Na2AuSb in Cmcm, #63
functional: DFT (PBE)
theoretical density: 5.73 g/cm^3
energy above the convex hull of competing phases: -68 meV per atom
cohesive energy (E_coh): 2.44 eV/atom